Calculated properties

Ag2HgGeTe4 (space group I-4, #82), temperature: 300, grain: 20, mass of: Hg, mass: 112.4 by Boltzmann equation in r2SCAN+rVV10, with Hg's mass set to 112.4 -> mean lattice thermal conductivity at 300 K by the Boltzmann equation in r2SCAN, with one element's mass changed 0.50 W/(m K), lattice thermal conductivity in its best direction at 300 K by the Boltzmann equation in r2SCAN, with one element's mass changed 0.53 W/(m K), lattice thermal conductivity in its worst direction at 300 K by the Boltzmann equation in r2SCAN, with one element's mass changed 0.43 W/(m K), ratio of the best direction's lattice thermal conductivity to the worst's at 300 K by the Boltzmann equation in r2SCAN, with one element's mass changed 1.25, mean lattice thermal conductivity with one isotope of each element at 300 K by the Boltzmann equation in r2SCAN, with one element's mass changed 0.50 W/(m K), mean width of the phonons, as a share of their frequency, at 300 K by the Boltzmann equation in r2SCAN, with one element's mass changed 7.67 %